Calculated properties

- polar o-phase (Pca21) ZrO₂ (100) film with 2 layers of metal ions and vacuum on both sides, in-plane variable-cell relaxation, area A taken as cut, bare surfaces, polar axis ∥ [001]: r²SCAN+rVV10 (remark: not checked against measurements; the film left that phase as it relaxed, and what it became depends on the search) effective coordination number (ECN) in cation layer 1 from the surface, top and bottom averaged 4.9